When the point defect V_Ta in Ta in #229 is calculated with LAK + defect scattering theory, the Δρ0/c in the dilute limit is 7.65 μΩ cm per at.%.